DFT results

InGaZnO4 quenched into the amorphous state at 3 K ps⁻¹, In atom (with a share of the trapped electrons; neighbours O at 2.15, 2.17, 2.17, 2.21 and 2.38 Å; nearest metal Ga at 2.53 Å; 4.04 Å from the defect) at interstitial H (charge -1; as a hydroxyl; nearest metals Ga at 2.4 Å, Ga at 2.4 Å, Zn at 2.5 Å, In at 3.1 Å and In at 3.2 Å)
functional: LAK on r2SCAN geometries
remark: such values missed their lab check, which had only other elements; a learned potential made the glass; metals trap two of the electrons, and in HSE06 such forms are almost never as stable as charge +1; includes a lasting rearrangement of the glass; the sign means little, as η is near 1
¹¹⁵In quadrupole coupling C_Q (eQV_zz/h): -298 MHz
quadrupolar asymmetry parameter ηQ: 0.94